Calculated properties

Calculations on ScSrAs (I4/mmm, No. 139) with r²SCAN+rVV10 yield a volume per atom of 25.9 A^3/atom. Calculations on RbRh2As2 (I4/mmm) with r²SCAN+rVV10 yield a theoretical density of 6.63 g/cm^3, a ΔE vs. competing phases of -124 meV atom⁻¹, a cohesive energy per atom of 4.41 eV per atom and a D(E<sub>F</sub>) of 0.29 per eV per atom. Calculations on Cs2AgPdI5 (P4/mmm) with r²SCAN+rVV10 yield a volume per atom of 40.7 A^3/atom. With PBEsol, Reuss's bound at 300 K, we obtain for MgTi3N4 (R-3m) a B<sub>R</sub> (300 K, PBEsol) of 239 GPa.